DFT results

## regular Al-O bond near the interface of amorphous Al2O3 on β-Ga2O3(-201), 1.7 Å into the amorphous Al2O3 from interface 1, total charge 0, reaction: among the atoms of Al-O + H2, a step that breaks Al-O and forms Al-H
r2SCAN + transition-state theory with a kT/h prefactor results
remark: one path at one site in one model; a more direct path may be much lower; an end point may not be fully relaxed; not checked against measurements
log10 of the zero-point-corrected reverse rate per second (at 125 °C): 9.2
log10 of the zero-point-corrected reverse rate per second (at 400 °C): 10.9